DFT results

At the r2SCAN+rVV10 level, Y$_{4}$Bi$_{2}$PSe [P2/m] shows an average Y Bader charge of 1.74 e, an average Bi Bader charge of -1.68 e, an average P Bader charge of -2.02 e and an average Se Bader charge of -1.56 e.